Formula, Case, Method, Remark, Result
La₅Si₃ on InGaAs₂(001), -, r2SCAN meta-GGA, -, areal energy density of the interface -1.82 J m-2
HfC on CdTe(001), -, r2SCAN with HSE06 band edges, this method failed a lab check: a barrier's change between two contacts on one III–V crystal; this method failed a lab check: a barrier's change between two nitrides or other such compounds on Si or Ge, n-type Schottky barrier 0.64 eV; p-type Schottky barrier 0.60 eV
Pt₅Se₄(001) (P2₁/c) on top of Sn(100) (I4₁/amd), -, r2SCAN+rVV10, -, work of separation 1.18 J m-2; closest atomic contact across the interface 2.72 Å; work function of Pt₅Se₄ minus that of Sn 1.24 eV
Pm-3m TaIr3(110) on Fm-3m Co2MnSi(110), -, r2SCAN+rVV10, -, work of separation 5.21 J m-2; closest atomic contact across the interface 2.44 Å; work function of TaIr₃ minus that of Co₂MnSi -0.24 eV
"AgAlSe₂(110) (I4̄2d) grown on AgInS₂(110) (I4̄2d), fit 3", -, r2SCAN+rVV10 with HSE06 band edges, this method missed its lab check, valence-band edge of AgAlSe₂ above that of AgInS₂ 0.12 eV; conduction-band edge of AgAlSe₂ above that of AgInS₂ 0.98 eV
Ir(001) coating on MoB₂(101̄4), -, r2SCAN+rVV10, -, work of separation 5.01 J m-2; work of adhesion (capped at twice the metal surface energy) 5.01 J m-2; Young's contact angle 66 degrees; equilibrium interface separation d_eq 1.67 Å
Ir(111) coating on ZnO(112̄0), -, r2SCAN+rVV10, this method failed a lab check: a work of adhesion's change between two substrates, work of separation 1.61 J m-2; work of adhesion (capped at twice the metal surface energy) 1.61 J m-2; Young's contact angle 117 degrees
single-layer MoS₂ covered by a-Ti₀.₆Al₀.₄O₁.₈, -, r2SCAN meta-GGA, a learned potential made the glass; this method failed its lab check, insulator density 3.137 g/cm^3; electronic dielectric constant of the gate insulator 3.793
Dy₂O₃(110) (Ia3̄) on top of Cu₃NbS₄(110) (P4̄3m), -, r2SCAN+rVV10, -, work of separation 1.30 J m-2; closest atomic contact across the interface 1.84 Å; interface dipole -2.76 eV
Pt(001) coating on BaO-ended BaTiO₃(001), -, r2SCAN+rVV10, the interface didn't stay intact, equilibrium interface separation d_eq 2.32 Å
W in place of Ti at the interface of C54-TiSi2(111) on Si(001), 0.56×10¹⁴ per cm², r2SCAN meta-GGA, an idealized interface; this method failed its lab check, E_seg (bulk C54-TiSi₂ → interface) -0.03 eV; ΔΦ_Bn (doped − undoped) -0.01 eV
TiO(201̄) (C2/m) on top of CsPbBr₃(100) (Pm3̄m), -, r2SCAN+rVV10, this method failed a lab check: work of separation, work of separation 1.03 J m-2
Ir(111) on WO2(100) (tugarinovite structure), -, r2SCAN+rVV10, this method failed its lab check, work of separation 2.18 J m-2; work of adhesion (capped at twice the metal surface energy) 2.18 J m-2; Young's contact angle 105 degrees
LaAlO₃(011̄2) (R3̄c) on top of Bi₂Te₃(0001) (R3̄m), -, r2SCAN+rVV10, -, closest atomic contact across the interface 2.05 Å
Nb₂B₃(010) (Cmcm) on top of B(011̄2) (R3̄m), -, r2SCAN+rVV10, -, closest atomic contact across the interface 2.22 Å; interface dipole -0.69 eV
Ag(111) coating on β-silicon nitride-type Si₃N₄(0001), -, r2SCAN+rVV10, this method failed its lab check, work of separation 0.96 J m-2; work of adhesion (capped at twice the metal surface energy) 0.96 J m-2; Young's contact angle 103 degrees
"crystalline Ta₃AlN₄ gate electrode on a-Al₂O₃, interfacial oxygen 7 nm⁻²", -, r2SCAN meta-GGA, a learned potential made the glass; this method failed its lab check, effective metal work function 4.687 eV
crystalline Cu₃Ta gate electrode on a-HfSiO₄, -, r2SCAN with HSE06 band edges, a learned potential made the glass; doubtful, p-type Schottky barrier 4.502 eV
Cu₂HgSiTe₄(001) (I4̄2m) with a LaCd(100) (Pm3̄m) overlayer, -, r2SCAN+rVV10 with HSE06 band edges, this method failed a lab check: a barrier's change between two metals on one substrate, n-type Schottky barrier 0.56 eV; p-type Schottky barrier 0.13 eV
Pt₃Sn on 4H-SiC(0001), -, r2SCAN with HSE06 band edges, this method failed its lab check, n-type Schottky barrier 1.83 eV; p-type Schottky barrier 1.31 eV
La₂O₃(110) (Ia3̄) with a TaP(101) (I4₁md) overlayer, -, r2SCAN+rVV10 with HSE06 band edges, this method failed a lab check: a barrier's change between two metals on one substrate, n-type Schottky barrier 1.94 eV; p-type Schottky barrier 2.97 eV
ZrB₁₂(111) (Fm3̄m) on top of Sr₃P₂O₈(0001) (R3̄m), -, r2SCAN+rVV10, -, closest atomic contact across the interface 1.61 Å; interface dipole 4.64 eV
4H-SiC covered by a-Si₀.₆Hf₀.₄O₁.₇₁N₀.₁₉, -, dielectric-dependent PBE0, a learned potential made the glass, computed electronic band gap of the insulating layer 7.166 eV
Cu₃TaSe₄(110) (P4̄3m) grown on InP(110) (F4̄3m), -, r2SCAN+rVV10 with HSE06 band edges, -, valence-band edge of Cu₃TaSe₄ above that of InP 0.19 eV; conduction-band edge of Cu₃TaSe₄ above that of InP 1.20 eV
Cu3Au(111) on ZrO2-ended BaZrO3(001) (cubic perovskite structure), -, r2SCAN+rVV10 with HSE06 band edges, -, n-type Schottky barrier 1.59 eV
K₂SiF₆(111) (Fm3̄m) grown on Ag₂SO₄(001) (Fddd), -, r2SCAN+rVV10 with HSE06 band edges, -, valence-band edge of K₂SiF₆ above that of Ag₂SO₄ -3.67 eV; conduction-band edge of K₂SiF₆ above that of Ag₂SO₄ 3.37 eV
Ir(100) (Fm3̄m) on top of HfSe₂(0001) (P3̄m1), -, r2SCAN+rVV10, -, closest atomic contact across the interface 2.39 Å; interface dipole 0.59 eV
RuAs₂(010) (Pnnm) with a Ti₂O(011̄1) (P3̄m1) overlayer, -, r2SCAN+rVV10 with HSE06 band edges, this method failed a lab check: a barrier's change between two metals on one substrate, n-type Schottky barrier 0.02 eV; p-type Schottky barrier 0.98 eV
PdGa₅ on AlP(001), -, r2SCAN meta-GGA, -, areal energy density of the interface 0.51 J m-2
interface of β-(InₓGa₁₋ₓ)₂O₃ (x = 0.125) with β-(AlₓIn₁₋ₓ)₂O₃ (x = 0.75) on β-Ga₂O₃(001), -, a dielectric-dependent hybrid with spin–orbit coupling, this method failed a lab check: barrier for holes, valence-band edge of β-In₀.₂₅Ga₁.₇₅O₃ above that of β-Al₁.₅In₀.₅O₃ 0.294 eV
interface of Si₁₋ₓGeₓ (x = 0.09375) with Si₁₋ₓGeₓ (x = 0.34375) on Si(001), -, HSE06 with spin–orbit coupling, -, conduction-band edge of Si₀.₆₅₆₂₅Ge₀.₃₄₃₇₅ above that of Si₀.₉₀₆₂₅Ge₀.₀₉₃₇₅ 0.087 eV; valence-band edge of Si₀.₉₀₆₂₅Ge₀.₀₉₃₇₅ above that of Si₀.₆₅₆₂₅Ge₀.₃₄₃₇₅ -0.258 eV; computed bandgap of Si₀.₉₀₆₂₅Ge₀.₀₉₃₇₅ 1.046 eV; computed bandgap of Si₀.₆₅₆₂₅Ge₀.₃₄₃₇₅ 0.875 eV
ZrTe₃(001) (P2₁/m) on top of Rh₂P(100) (Fm3̄m), -, r2SCAN+rVV10, -, closest atomic contact across the interface 2.55 Å; work function of ZrTe₃ minus that of Rh₂P 0.31 eV